DFT results

Crystal & Case & Functional & Remark & Charge state stable throughout the band gap of Si$_{0.5}$Ge$_{0.5}$ [e] \\
\hline
SiO$_{2}$ on Si$_{0.5}$Ge$_{0.5}$(001) pseudomorphic to Si & Si dangling bond (backed by two Si and one Ge, a centre of the Pb family) with N in place of the Si near the interface, at a depth of 0.9 Å in the Si$_{0.5}$Ge$_{0.5}$ from interface 1 & HSE & one site in one model; shallow levels aren't counted & 0.00 \\
P on Ge's site near the interface of pseudomorphic Si0.5Ge0.5 on Si(001) & at a depth of 3.5 Å in the Si$_{0.5}$Ge$_{0.5}$ from interface 1 & HSE & one site in one model; shallow levels aren't counted & 1 \\